Simulation summary

HfPd2Ag (space group P4/mmm, tetragonal) was studied in GGA-PBEsol, where its single-crystal elastic constant C13 equals 113.0 GPa, its single-crystal elastic constant C33 equals 277.1 GPa, its single-crystal elastic constant C44 equals 68.47 GPa and its VRH Poisson's ratio equals 0.352.

Within rVV10, a neutral P-on-Te antisite in UPTe (space group I4/mmm) (30-atom cell) is found to have an electronic density of states near the Fermi level (within about 0.4 eV) of 1.738 states/eV per atom, a spin polarisation of the electronic states near the Fermi level of 63.82 %, a M_tot per cell of 15.1 μB and a highest spin moment of any atom of 1.405 μB.